Simulation summary

With r²SCAN+rVV10, we obtain for Hf2SbSe2 [R-3m, No. 166] a D(EF) with spin-orbit interaction of 0.42 per eV per atom. With DFT-r2SCAN, we obtain for Ti3Au2In3 [P-62m] a D(EF) with spin-orbit interaction of 0.59 per eV per atom. Calculations on RbCuHfTeS2 [Cmcm] with r²SCAN+rVV10 yield a D(EF) with spin-orbit interaction of 0.03 per eV per atom. With DFT-r2SCAN, we obtain for tantalum zinc aluminum carbide (Ta4ZnAlC2) [P-6m2, No. 187] a D(EF) with spin-orbit interaction of 0.40 per eV per atom and a cohesive energy with SOC of 6.81 eV/atom. With r²SCAN+rVV10, we obtain for Y6Bi2As3Te [C2/m, No. 12] a D(EF) with spin-orbit interaction of 0.21 per eV per atom. With DFT-r2SCAN, we obtain for La2Pd4InSn3 [P-4m2] a D(EF) with spin-orbit interaction of 0.57 per eV per atom. With DFT-r2SCAN, we obtain for platinum silicide (Pt3Si) [P2_1/m, No. 11] a D(EF) with spin-orbit interaction of 0.35 per eV per atom and a cohesive energy with SOC of 5.46 eV/atom. Calculations on PdPt5Zn2 [Pbam] with DFT-r2SCAN yield a D(EF) with spin-orbit interaction of 0.96 per eV per atom. Calculations on the Mg-Ni-Pt compound MgNi2Pt9 [P4/mmm, No. 123] with DFT-r2SCAN yield a D(EF) with spin-orbit interaction of 1.09 per eV per atom and a cohesive energy with SOC of 5.02 eV/atom. Calculations on CoRu2Ir9 [P4/mmm] with DFT-r2SCAN yield a D(EF) with spin-orbit interaction of 0.71 per eV per atom and a cohesive energy with SOC of 6.23 eV/atom. Calculations on thallium chromium iridium oxide (TlCrIrO6) [P312, No. 149] with DFT-r2SCAN yield a D(EF) with spin-orbit interaction of 0.29 per eV per atom. With DFT-r2SCAN, we obtain for the V-Mo-Pt compound V2MoPt [P4/mmm, No. 123] a D(EF) with spin-orbit interaction of 0.90 per eV per atom.